With r2SCAN-D4//PBE0-D3(BJ), we obtain for the gas-phase reaction Al(N(CH3)2)2(MeCp) → Al(N(CH3)2)2 + MeCp (remark: not checked against measurements) a reaction enthalpy at 298 K of 290.2 kJ/mol.
Calculations on the gas-phase reaction IrF3 → IrF2 + F with PBE0-D3(BJ) (remark: not checked against measurements) yield a reaction enthalpy at 298 K of 301.8 kJ/mol and a reaction entropy at 298 K and 1 bar of 110 J/(mol K).